{"formula": "amorphous Ga-Zn oxide (Ga:Zn = 1:1)", "case": "Ga atom (bonded to 4 O; 3.68 Å from the defect) at an O vacancy (charge +2; the missing O was bonded to 2 Ga and 1 Zn; nearest metals Ga at 3.0 Å, Zn at 3.0 Å, Ga at 3.0 Å, Ga at 3.0 Å and Ga at 3.7 Å)", "xc": "HSE06 on r2SCAN geometries", "remark": "such values missed their lab check; a learned potential made the glass; includes a lasting rearrangement of the glass", "gallium-71 quadrupolar coupling C_Q [MHz]": -16.9}
{"formula": "amorphous In-Ga oxide (In:Ga = 1:5)", "case": "Ga atom (bonded to 5 O at 1.88 to 2.08 Å), defect-free, quenched sample 8", "xc": "LAK on r2SCAN geometries", "remark": "such values missed their lab check; a learned potential made the glass", "gallium-71 quadrupolar coupling C_Q [MHz]": -13.3}
{"formula": "a-In-Ga-O (cation ratio In:Ga = 2:1)", "case": "Ga atom (bonded to 5 O; 3.14 Å from the defect) at interstitial H (charge -1; as H on metal; nearest metals Ga at 1.7 Å, In at 2.2 Å, In at 2.8 Å, Ga at 2.9 Å and Ga at 3.1 Å)", "xc": "LAK on r2SCAN geometries", "remark": "such values missed their lab check; a learned potential made the glass; the structure isn't a minimum in HSE06; usually not the lowest form at this charge; the sign means little, as η is near 1", "gallium-71 quadrupolar coupling C_Q [MHz]": -10.2}
{"formula": "amorphous phase of In-Ga-Zn-O with 1:4:1 cation stoichiometry", "case": "Ga atom (bonded to 5 O; 2.42 Å from the defect) at interstitial H (charge +1; as a hydroxyl; nearest metals Ga at 2.4 Å, Zn at 2.5 Å, In at 2.6 Å, In at 2.8 Å and Zn at 3.4 Å)", "xc": "LAK on r2SCAN geometries", "remark": "such values missed their lab check; a learned potential made the glass", "gallium-71 quadrupolar coupling C_Q [MHz]": 18.0}
{"formula": "amorphous Ga-Zn oxide (Ga:Zn = 2:1)", "case": "Ga atom (bonded to 4 O; 3.48 Å from the defect) at an O vacancy holding one H (charge +1; as H on metal; the missing O was bonded to 2 Ga and 1 Zn; nearest metals Ga at 1.7 Å, Zn at 3.0 Å, Ga at 3.0 Å, Ga at 3.2 Å and Ga at 3.5 Å)", "xc": "HSE06 on r2SCAN geometries", "remark": "such values missed their lab check; a learned potential made the glass; includes a lasting rearrangement of the glass", "gallium-71 quadrupolar coupling C_Q [MHz]": 17.9}
{"formula": "amorphous phase of In-Ga-Zn-O with 2:3:1 cation stoichiometry", "case": "Ga atom (bonded to 5 O; 2.64 Å from the defect) at interstitial H (charge -1; as a hydroxyl; nearest metals In at 2.3 Å, Ga at 2.5 Å, Ga at 2.6 Å, Ga at 2.7 Å and Zn at 3.0 Å)", "xc": "LAK on r2SCAN geometries", "remark": "such values missed their lab check; a learned potential made the glass; metals trap two of the electrons, and in HSE06 such forms are almost never as stable as charge +1; includes a lasting rearrangement of the glass", "gallium-71 quadrupolar coupling C_Q [MHz]": -16.2}
{"formula": "amorphous In-Ga oxide (In:Ga = 1:2)", "case": "Ga atom (bonded to 5 O; 3.29 Å from the defect) at an O vacancy holding one H (charge -1; as H on metal; the missing O was bonded to 1 In and 2 Ga; nearest metals Ga at 1.7 Å, Ga at 1.9 Å, In at 2.2 Å, In at 3.2 Å and Ga at 3.5 Å)", "xc": "DFT (r2SCAN)", "remark": "such values missed their lab check; a learned potential made the glass; the structure isn't a minimum in HSE06; metals trap two of the electrons, and in HSE06 such forms are almost never as stable as charge +1", "gallium-71 quadrupolar coupling C_Q [MHz]": 10.7, "EFG asymmetry parameter η": 0.50}
{"formula": "amorphous Ga-Zn oxide (Ga:Zn = 5:1)", "case": "Ga atom (bonded to 4 O at 1.81 to 1.85 Å) (the highest in coupling of 3 such), defect-free, quenched sample 6", "xc": "r2SCAN with semicore states", "remark": "such values missed their lab check; a learned potential made the glass; the sign means little, as η is near 1", "gallium-71 quadrupolar coupling C_Q [MHz]": 14.7}
{"formula": "amorphous Ga2O3", "case": "Ga atom (bonded to 4 O at 1.82 to 1.85 Å), defect-free, quenched sample 6", "xc": "r2SCAN with semicore states", "remark": "such values missed their lab check; a learned potential made the glass", "gallium-71 quadrupolar coupling C_Q [MHz]": -18.0}